Calculations on LaMnFeSi₂ in P4/nmm, No. 129 (double counting: fixed, bands: r2scan, kelvin: 600, wavelength: 5000) with r²SCAN+DMFT at 600 K with a fixed double counting, paramagnetic, from the conductivity under 0.5 eV yield a ħω_p (DMFT, σ(ω) integrated from 0 to 0.5 eV) of 3.20 eV.

With r²SCAN+DMFT at 600 K with no U on the anions, paramagnetic, from the conductivity under 0.5 eV, we obtain for PbIr2O6 in P-31m a ħω_p (DMFT, σ(ω) integrated from 0 to 0.5 eV) of 3.02 eV.

With r²SCAN+DMFT at 600 K with no U on the anions and a fixed double counting, paramagnetic, from the conductivity under 0.5 eV, we obtain for ThCr2Si2-type BaCo2As2 in I4/mmm a ħω_p (DMFT, σ(ω) integrated from 0 to 0.5 eV) of 3.83 eV.

Calculations on DyMn6Sn6 in P6/mmm with r²SCAN+DMFT at 600 K with a fixed double counting, paramagnetic, from the conductivity under 0.5 eV yield a ħω_p (DMFT, σ(ω) integrated from 0 to 0.5 eV) of 3.24 eV.

With r²SCAN+DMFT at 600 K with no U on the anions, paramagnetic, from the conductivity under 0.5 eV, we obtain for Zr₂TiN₂ in C2/m, No. 12 a ħω_p (DMFT, σ(ω) integrated from 0 to 0.5 eV) of 3.97 eV.

Calculations on NaFe₄Sb₁₂ in Im3̄, No. 204 with r²SCAN+DMFT at 600 K with no U on the anions and a fixed double counting, paramagnetic, from the conductivity under 0.5 eV yield a ħω_p (DMFT, σ(ω) integrated from 0 to 0.5 eV) of 2.48 eV.

Calculations on Th6Mn23 in Fm-3m with r²SCAN+DMFT at 600 K with a fixed double counting, paramagnetic, from the conductivity under 0.5 eV yield a ħω_p (DMFT, σ(ω) integrated from 0 to 0.5 eV) of 4.09 eV.

With r²SCAN+DMFT at 600 K with no U on the anions, paramagnetic, from the conductivity under 0.5 eV, we obtain for ZrNbN₂ in P4/mmm, No. 123 (double counting: following, kelvin: 600, wavelength: 450) a ħω_p (DMFT, σ(ω) integrated from 0 to 0.5 eV) of 8.61 eV.

Calculations on Mn₂GaGe in I4mm, No. 107 with r²SCAN+DMFT at 600 K with a fixed double counting, paramagnetic, from the conductivity under 0.5 eV yield a ħω_p (DMFT, σ(ω) integrated from 0 to 0.5 eV) of 3.19 eV.

Calculations on Mn₂Ge in Fmmm, No. 69 (double counting: fixed, bands: r2scan, kelvin: 600, wavelength: 5000) with r²SCAN+DMFT at 600 K with a fixed double counting, paramagnetic, from the conductivity under 0.5 eV yield a ħω_p (DMFT, σ(ω) integrated from 0 to 0.5 eV) of 3.72 eV.

Calculations on Fe₆CoSi in R3̄m, No. 166 (double counting: fixed, bands: r2scan, kelvin: 600, wavelength: 5000) with r²SCAN+DMFT at 600 K with a fixed double counting, paramagnetic, from the conductivity under 0.5 eV yield a ħω_p (DMFT, σ(ω) integrated from 0 to 0.5 eV) of 4.57 eV.

Calculations on MnCo₃Ge₂ in P3̄m1, No. 164 (double counting: fixed, bands: r2scan, kelvin: 600, wavelength: 5000) with r²SCAN+DMFT at 600 K with a fixed double counting, paramagnetic, from the conductivity under 0.5 eV yield a ħω_p (DMFT, σ(ω) integrated from 0 to 0.5 eV) of 3.48 eV.

Calculations on ε-Ti₂N with r²SCAN+DMFT at 600 K with no U on the anions, paramagnetic, from the conductivity under 0.5 eV yield a ħω_p (DMFT, σ(ω) integrated from 0 to 0.5 eV) of 3.99 eV.

With r²SCAN+DMFT at 600 K with no U on the anions, paramagnetic, from the conductivity under 0.5 eV, we obtain for Ti₅N₂ in C2/c, No. 15 a ħω_p (DMFT, σ(ω) integrated from 0 to 0.5 eV) of 3.18 eV.

Calculations on Co₄Ga₃Ge in R3, No. 146 with r²SCAN+DMFT at 600 K with a fixed double counting, paramagnetic, from the conductivity under 0.5 eV yield a ħω_p (DMFT, σ(ω) integrated from 0 to 0.5 eV) of 3.32 eV.

With r²SCAN+DMFT at 600 K with no U on the anions, paramagnetic, from the conductivity under 0.5 eV, we obtain for HfTi₂N₂ in R3̄m, No. 166 (double counting: following, bands: r2scan, kelvin: 600, wavelength: 633) a ħω_p (DMFT, σ(ω) integrated from 0 to 0.5 eV) of 3.81 eV.

With r²SCAN+DMFT at 600 K with a fixed double counting, paramagnetic, from the conductivity under 0.5 eV, we obtain for MnNi₃Ga in Cmmm, No. 65 (double counting: fixed, bands: r2scan, kelvin: 600, wavelength: 5000) a ħω_p (DMFT, σ(ω) integrated from 0 to 0.5 eV) of 4.09 eV.

With r²SCAN+DMFT at 600 K with a fixed double counting, paramagnetic, from the conductivity under 0.5 eV, we obtain for Mn₂VAl in Fm3̄m, No. 225 a ħω_p (DMFT, σ(ω) integrated from 0 to 0.5 eV) of 3.12 eV.

Calculations on Heusler Co₂MnSn with r²SCAN+DMFT at 600 K with a fixed double counting, paramagnetic, from the conductivity under 0.5 eV yield a ħω_p (DMFT, σ(ω) integrated from 0 to 0.5 eV) of 3.21 eV.

With r²SCAN+DMFT at 600 K with a fixed double counting, paramagnetic, from the conductivity under 0.5 eV, we obtain for TbFe₂Ge₂ in I4/mmm, No. 139 a ħω_p (DMFT, σ(ω) integrated from 0 to 0.5 eV) of 3.33 eV.

Calculations on Li₂Cr₂(PO₄)₃ in P1̄, No. 2 with r²SCAN+DMFT at 600 K with no U on the anions, paramagnetic, from the conductivity under 0.5 eV yield a ħω_p (DMFT, σ(ω) integrated from 0 to 0.5 eV) of 0.28 eV.

Calculations on MnFeGa in P4/nmm (double counting: fixed, bands: r2scan, kelvin: 600, wavelength: 5000) with r²SCAN+DMFT at 600 K with a fixed double counting, paramagnetic, from the conductivity under 0.5 eV yield a ħω_p (DMFT, σ(ω) integrated from 0 to 0.5 eV) of 3.65 eV.

With r²SCAN+DMFT at 600 K with a fixed double counting, paramagnetic, from the conductivity under 0.5 eV, we obtain for Tb₂FeCo₂ in Cmce, No. 64 (double counting: fixed, bands: r2scan, kelvin: 600, wavelength: 5000) a ħω_p (DMFT, σ(ω) integrated from 0 to 0.5 eV) of 3.97 eV.

With r²SCAN+DMFT at 600 K with no U on the anions and a fixed double counting, paramagnetic, from the conductivity under 0.5 eV, we obtain for LiFeAs in P4/nmm, No. 129 a ħω_p (DMFT, σ(ω) integrated from 0 to 0.5 eV) of 2.51 eV.